Cu4Ti3 (I4/mmm, #139), (110) facet by DFT (r2SCAN) → work function φ 4.50 eV
PdU2C2 (I4/mmm, #139) by r2SCAN+rVV10 → V/N 15.7 Å^3/atom
LaP7 (P2_1/c, #14), Al replacing P by the study of a defect (r2SCAN, against HSE06's band edges) → formation energy of the defect with the Fermi level at mid-gap, under growth conditions that favour it 1.80 eV
Zr4HfN6 (Cmcm, #63), F as a dilute alloying solute by DFT (r2SCAN) → enthalpy of solution of F substituting for N -3.32 eV, E_sol(F_N) at the solubility limit 1.29 eV, volume change per F atom substituting for N 2.3 Å³